Simulation summary

## melt-quenched amorphous InGaZnO₄ (quench rate 270 K/ps), O atom (bonded to 1 In and 2 Ga; to 1 In, 1 Ga and 1 Zn without the defect; 2.35 Å from the defect) at an O vacancy holding two H (charge +2; as one H on metal and a hydroxyl; the missing O was bonded to 2 In and 2 Zn; nearest metals Zn at 1.7 Å, Zn at 1.9 Å, In at 2.9 Å, In at 3.4 Å and Ga at 3.5 Å)
r2SCAN meta-GGA results
remark: such values missed their lab check; a learned potential made the glass; includes a lasting rearrangement of the glass
¹⁷O quadrupolar coupling constant C_Q: 5.62 MHz
electric field gradient asymmetry parameter: 0.73

## amorphous In-Ga-Zn oxide (In:Ga:Zn = 1:1:4), O atom (bonded to 1 In, 1 Ga and 1 Zn; 3.60 Å from the defect) at an O vacancy (charge 0; the missing O was bonded to 1 Ga and 2 Zn; nearest metals Zn at 1.5 Å, Ga at 1.6 Å, Zn at 1.8 Å, Zn at 3.4 Å and In at 3.6 Å)
r2SCAN meta-GGA results
remark: such values missed their lab check; a learned potential made the glass
¹⁷O quadrupolar coupling constant C_Q: 5.12 MHz
electric field gradient asymmetry parameter: 0.49